Relaxed structures from a DFT study of the gas-phase oxidative addition CoH(PF3)3 + SiH2Cl2 → CoH2(SiHCl2)(PF3)3

They can include metastable forms and fragments. Learned potentials proposed many of the starting structures.

A free molecule (2 Cl, 1 Co, 9 F, 3 H, 3 P and 1 Si atoms, singlet), relaxed in ωB97X-D3(BJ):
19
pbc="F F F"
Co -0.078 0.283 -0.005
Cl 3.151 0.265 1.482
Si 2.026 0.906 -0.138
H 2.322 2.347 -0.224
Cl 2.985 0.1 -1.79
F -2.864 0.763 1.409
P -2.001 1.053 0.141
F -2.134 2.603 0.126
F -3.07 0.725 -0.948
F -0.025 -0.587 -3.006
P -0.185 -1.093 -1.552
F 0.782 -2.305 -1.582
F -1.524 -1.878 -1.722
F 1.066 -2.238 1.507
P 0.032 -1.083 1.553
F 0.287 -0.551 2.985
F -1.241 -1.94 1.841
H 0.307 1.327 0.962
H 0.165 1.303 -1.038

The reactants' complex (2 Cl, 1 Co, 9 F, 3 H, 3 P and 1 Si atoms, singlet), relaxed in ωB97X-D3(BJ):
19
pbc="F F F"
Co -0.394 0.112 -0.219
F 0.801 2.685 -1.498
P 0.97 1.14 -1.383
F 1.082 0.804 -2.907
F 2.496 1.106 -1.049
F -0.986 1.814 2.229
P 0.086 0.869 1.589
F 1.328 1.81 1.799
F 0.308 -0.037 2.854
F -3.17 1.421 -0.36
P -2.108 0.621 -1.182
F -3.068 -0.493 -1.728
F -2.115 1.539 -2.458
H -1.466 -0.415 0.675
Cl 0.232 -2.086 -0.87
Si 1.219 -2.702 0.84
H 1.676 -4.078 0.574
H 0.275 -2.593 1.959
Cl 2.836 -1.515 1.133
